Calculated properties

## clean hexagonal La2O3(0001) surface after substitution of 5.8 O nm⁻² by 2 Br each, reaction O(surface) + Br2(g) → 2 Br(surface) + 1/2 O2(g), surface area of 1.20 nm² per cell
HSE06//r2SCAN+rVV10 results
remark: not checked against measurements; a rebuilt layer, which a real surface needn't reach
integral reaction energy at this coverage, averaged from zero coverage: -1.44 eV

## S-adsorbed Au(100) (θ = 0.7 S/nm², initially adsorbate-free surface), reaction H2S(g) → S(surface) + H2(g), surface area of 1.34 nm² per cell
rev-vdW-DF2//r2SCAN+rVV10 results
remark: r2SCAN+rVV10 missed its lab check
integral reaction energy at this coverage, averaged from zero coverage: -0.54 eV